| Formula | System | Functional | Remark | Forward intrinsic coercive field (maximum-slope estimate from the switching path) [MV/cm] | E_c,int from the path's maximum slope, backward direction [MV/cm] |
|---|---|---|---|---|---|
| polar Pca2₁ phase of HfO2 with 3.12 cat.% Y and H on 1.56% of anion sites | σ = 0, Hf31YO63H SQS (one configuration), homogeneous P reversal through P4_2/nmc | LDA | the same calculation in r2SCAN+rVV10 missed its lab check; real films switch at far lower fields | 16.9 | 17.1 |
| polar orthorhombic (Pca21) ZrO2 with Ba on 3.12% of the cation sites and Mo on 3.12% of the cation sites | stress-free, one quasi-random Zr30BaMoO64 cell, uniform polarization reversal with the polar and spacer layers swapping roles | r2SCAN+rVV10 | this method missed its lab check; real films switch at far lower fields | 6.4 | 7.0 |
| N-doped Pca2₁ ZrO2 with N substituting on 3.12% of the anion sublattice and compensating O vacancies on 1.56% of O sites | (001) orientation, -2% equibiaxial strain, Zr32O61N2 simulation cell, homogeneous P reversal via Pbcm, O traversing the metal-ion planes | r2SCAN | the same calculation in r2SCAN+rVV10 missed its lab check; real films switch at far lower fields | 18.0 | 16.5 |
| GaN (wurtzite), Li content 12.5% and Zr content 25% of cation sites | 0 GPa, one Ga30Zr12Li6N48 quasirandom supercell, spatially uniform +P to −P switching through P6_3/mmc | r2SCAN+rVV10 | this method missed its lab check; real films switch at far lower fields | 14.0 | 15.4 |